Q: What does HSE06 (partly with r2SCAN force constants) + T-matrix and Boltzmann transport give for hydrogen replacing phosphorus (HP) in gallium phosphide (neutral, off-site H, vacancy–interstitial-like, defect concentration 1×10²⁰ cm⁻³) (remark: the same calculation in r2SCAN missed its lab check)?
A: The k_L (T = 200 K) is 46.1 W m-1 K-1, the k_L (T = 400 K) is 26.2 W m-1 K-1 and the k_L (T = 600 K) is 19.3 W m-1 K-1.